DFT results

When monoclinic Sc$_2$Te$_3$ (#15) is calculated with r²SCAN, the mean distance from the Te site to its 4 nearest neighbours is 2.925 Å.
We ran r2SCAN+D3(BJ) on monoclinic La$_4$TeSe$_3$At$_4$ (#8) and found that its mean distance from the Te site to its 4 nearest neighbours is 3.089 Å.
When monoclinic Ca$_2$Cu$_4$Te$_3$Se (#8) is calculated with r²SCAN, the mean distance from the Te site to its 4 nearest neighbours is 2.645 Å.